DFT results

Q: What does DFT-HSE06 give for an Al substitutional complexed with a S substitutional in c-Si (charge 0, spin 1/2, about Cs symmetry, nucleus: Si with 3 Si at 2.32 Å, with the most spin)?
A: The net spin on the atom (in its Voronoi cell) is 0.369 electrons, the net s spin on the atom (in its PAW sphere) is 0.019 electrons and the net p spin on the atom (in its PAW sphere) is 0.132 electrons.

Q: What does DFT-HSE06 give for the N interstitial complexed with the O interstitial in 4H-SiC (4H polytype, charge 0, spin 1/2, about Cs symmetry, nucleus: Si with 1 N at 1.72 Å and 3 C at 1.84 to 1.88 Å, 1.72 Å from the atom with the most spin) (remark: this charge is never the stable one)?
A: The net spin on the atom (in its Voronoi cell) is 0.000 electrons, the net s spin on the atom (in its PAW sphere) is -0.002 electrons, the net p spin on the atom (in its PAW sphere) is -0.005 electrons and the net d spin on the atom (in its PAW sphere) is 0.005 electrons.

Q: What does r²SCAN on HSE06 geometries give for interstitial C in monoclinic HfO2 (space group P21/c) (charge +3, spin 1/2, about C1 symmetry, nucleus: Hf with 7 O at 2.01 to 2.33 Å, 4.52 Å from the atom with the most spin) (remark: this charge is never the stable one)?
A: The net spin on the atom (in its Voronoi cell) is 0.006 electrons.